When a Zn atom (bonded to 4 O; 2.90 Å from the defect) at interstitial H (charge +1; as a hydroxyl; nearest metals Ga at 2.6 Å, In at 2.6 Å, Zn at 2.6 Å, Zn at 2.9 Å and Ga at 3.2 Å) in amorphous InGaZnO4 is calculated with LAK on r2SCAN geometries (remark: such values missed their lab check; a learned potential made the glass; includes a lasting rearrangement of the glass), the quadrupole coupling C_Q of ⁶⁷Zn is 25.9 MHz.